{"compound": "initially bare GaN(10-10), after adsorbing 8.1 H per nm²", "system": "0.99 nm² cell", "method": "r2SCAN+rVV10", "number of broken back bonds in the cell": 0}
{"compound": "one Cs atom on free-standing monolayer 1H-MoS2 with Re in place of one Mo", "system": "at the transition state for passing through", "method": "r2SCAN+rVV10", "shortest Cs-Mo distance [Å]": 2.88, "deformation energy of the sheet [eV]": 9.24}
{"compound": "platinum", "space_group": "Fm-3m, no. 225", "system": "Pt-site Ir at the energy barrier top for 1/6[11-2] shear on (111)", "method": "PBEsol on r2SCAN geometries", "remark": "not checked against measurements", "segregation energy (on the site nearest the fault plane, negative if bound) [eV]": 0.031, "segregation energy (on the lowest site near the fault, negative if bound) [eV]": -0.022}
{"compound": "α-cristobalite SiO2(101) slab with single (Q3) silanols at a coverage of 4.9 nm⁻²", "system": "C atom (in C10H18HfNO; bonded to H, 2 C and Hf; one of 5 alike) of the adsorbed product of the step O-Hf(C5H5)(NMe2)2* + iPrOH → O-Hf(C5H5)(NMe2)(OiPr)* + HNMe2 (earlier: HfCp(NMe2)3 binds at O-H and loses NMe2 as HNMe2), coverage 0.61 per nm²", "method": "HSE06 ΔSCF on r2SCAN+rVV10 geometries", "remark": "not checked against measurements; the product may have lower forms", "core-level C 1s binding-energy shift (relative to C bonded to H, 2 C and Hf in gaseous HfCp(NMe2)3) [eV]": 0.29}
{"compound": "MoB", "space_group": "I41/amd", "method": "r2SCAN + Boltzmann transport", "remark": "this method missed its lab check", "electron mean free path at 295 K, as ρλ over the phonon-limited resistivity (along a) [nm]": 7.69, "electron mean free path at 295 K, as ρλ over the phonon-limited resistivity (along c) [nm]": 8.57, "current-weighted electron mean free path at 295 K (along a) [nm]": 8.35, "current-weighted electron mean free path at 295 K (along c) [nm]": 9.06}
{"compound": "theta-alumina", "system": "complex formed by hafnium at the aluminum position and gallium at the aluminum position, in its lowest form at each charge", "method": "DFT-r2SCAN", "remark": "not checked against measurements", "relaxation volume (charge -1, Fermi level at the valence band top) [Å³]": 13.6, "relaxation volume (charge -1, Fermi level at the conduction band bottom) [Å³]": 6.4, "slope of the formation energy with tensile biaxial strain in the (001) plane (charge -1, Fermi level at the valence band top) [meV/%]": -207, "slope of the formation energy with tensile strain under uniaxial stress along [100] (charge -1, Fermi level at the valence band top) [meV/%]": -26}
{"compound": "rhombohedral yttrium oxyfluoride", "space_group": "R-3m, no. 166", "system": "bromine at the fluorine position", "method": "DD-RSH-CAM", "remark": "this charge state isn't settled", "distance from the Br atom to its nearest neighbour, O (charge +4) [Å]": 1.69, "displacement of the Br atom from the lattice site (charge +4) [Å]": 1.38, "distance from the Br atom to its nearest neighbour, O (charge +3) [Å]": 1.88, "displacement of the Br atom from the lattice site (charge +3) [Å]": 1.76, "distance from the Br atom to its nearest neighbour, O (charge +2) [Å]": 1.98, "displacement of the Br atom from the lattice site (charge +2) [Å]": 1.98}
{"compound": "Si dangling bond (backed by three O) with added F near the interface of SiO2 on Si0.5Ge0.5(001) strained to Si", "system": "3.2 Å into the amorphous SiO2 from interface 2", "method": "DFT-HSE06", "remark": "one site in one model; the site was built around H, so may be tight; a lower structure may be missing; not checked against measurements", "binding energy (positive if bound) relative to a free F atom (charge 0 before and after) [eV]": 6.95, "binding energy (positive if bound) relative to a free F atom (Fermi level at the VBM of Si0.5Ge0.5) [eV]": 6.95, "binding energy (positive if bound) relative to a free F atom (Fermi level at mid-gap of Si0.5Ge0.5) [eV]": 6.95, "binding energy (positive if bound) relative to a free F atom (Fermi level at the CBM of Si0.5Ge0.5) [eV]": 6.95}
{"compound": "HfB2", "space_group": "P6/mmm", "system": "interstitial Co", "method": "DFT-r2SCAN", "remark": "not checked against measurements; may not be converged with the cell's size; it pushes an atom of B off its site", "solution energy (against bulk Co) [eV]": 6.73}
{"compound": "reaction Ta((CH3)3CN)(N(CH3)2)3(NH3)* → Ta((CH3)3CN)(HN(CH3)2)(N(CH3)2)2(NH2)* on N-terminated ε-TaN(10-11)", "method": "harmonic transition-state theory on RPBE//rev-vdW-DF2", "remark": "further bonds break past the saddle", "log10 of the backward rate constant in s⁻¹ (300 °C)": 1.9}
{"compound": "silicon nitride", "space_group": "P31c, no. 159", "system": "α-Si3N4-type structure, in tension along [0001], other stresses relaxed", "method": "DFT-r2SCAN", "transverse strain (perpendicular to the load and to [1-100], at 30% tensile strain) [%]": -6.3}
{"compound": "HfCp(NMe2)3 adsorbed on bare β-Mo2N(001)", "system": "coverage 0.69 per nm², intact", "method": "r2SCAN+rVV10", "remark": "partly dissociated, with a bond stretched by over 18%; the surface is metastable, as it has a lower form", "shortest bond from adsorbate C to surface Mo [Å]": 2.22, "shortest bond from adsorbate Hf to surface N [Å]": 2.31, "shortest bond from adsorbate H to surface Mo [Å]": 2.03, "largest change in Hf-C bond length on adsorption [Å]": 1.559, "largest change in Hf-N bond length on adsorption [Å]": 0.137}
{"compound": "4H-silicon carbide", "space_group": "P63mc, no. 186", "system": "complex formed by sulfur at the carbon position and arsenic at the silicon position, in its lowest form at each charge", "method": "DFT-HSE06", "remark": "the pair may not be bound; not checked against measurements", "lowest principal value of the elastic dipole (positive if it expands the crystal) (charge +3, Fermi level at the valence band top) [eV]": 8.0, "middle principal value of the elastic dipole (positive if it expands the crystal) (charge +3, Fermi level at the valence band top) [eV]": 21.3, "highest principal value of the elastic dipole (positive if it expands the crystal) (charge +3, Fermi level at the valence band top) [eV]": 21.7}
{"compound": "amorphous In-Ga-Zn oxide (In:Ga:Zn = 2:1:3)", "system": "O atom (of a hydroxyl; neighbours Ga at 1.87 Å (which has 4 O), In at 2.17 Å (5 O); H at 0.996 Å; 1.0 Å from the defect) at an O vacancy holding two H (charge +2; as one H on metal and a hydroxyl; the missing O was bonded to 1 Ga and 3 Zn; nearest metals Zn at 1.9 Å, Zn at 2.0 Å, Zn at 2.3 Å, Ga at 3.1 Å and Zn at 3.4 Å)", "method": "LAK on r2SCAN geometries", "remark": "such values missed their lab check; a learned potential made the glass; the sign means little, as η is near 1", "quadrupole coupling C_Q of ¹⁷O [MHz]": -4.24, "field-gradient asymmetry η": 0.78}
{"compound": "ruthenium monosilicide", "space_group": "Pm-3m, no. 221", "system": "yttrium diffusion by exchange with a vacancy, on Si's site, paired with a vacancy of Si", "method": "RPBE on r2SCAN geometries", "remark": "the same calculation in r2SCAN missed its lab check", "activation energy of diffusion at a fixed vacancy concentration [eV]": 2.29}
{"compound": "bare GeO2(110) in the rutile structure", "system": "ordered monolayer of the thiol C6H6S (R-SH → RS* + H*, R = phenyl, H* on a surface anion), 3.74 molecules per nm², 2 per cell", "method": "rev-vdW-DF2", "remark": "this kind of calculation missed its lab check; sensitive to the slab's thickness; such tilts were far too large", "mean tilt of the tails from the surface normal [degrees]": 36.5}